According to PET-OMat-S (machine-learned potential), TaZrWMo (P4mm) has a bulk modulus of 180 GPa.

According to r2SCAN, Si-III (at 2 GPa) (remark: doubtful) has a mean Grüneisen parameter at 300 K of 0.341. In the lab, Si (Fd-3m) at ambient pressure shows a Grüneisen parameter of 0.46 (thermal Grüneisen parameter).

At the LDA level, CrB-type VB (+2.4% biaxial strain in the (100) plane, other dimensions held) shows a density of states within about 0.2 eV of the Fermi level of 0.341 states/eV per atom and a mean Fermi velocity of 3.791 10⁵ m/s.

According to PBEsol+D3(BJ), Li2CdSiSe4 (I-4) (remark: doubtful: it includes the strain energy of another functional's geometry) has a formation energy of -0.76 eV per atom.

At the r2SCAN+D3(BJ) level, Al2NP (Pmc21) shows a volume of 14.5 Å³ per atom.

According to PBEsol, RbCd2BO3Br2 (R32) has a formation energy of -1.64 eV per atom.

According to PBEsol, KAg2PO3S (Cm) has a calculated smallest direct gap of 1.636 eV.

At the HSE06 level, ordered AlP0.4As0.4Sb0.2 (R3m) shows a volume of 23.1 Å³ per atom.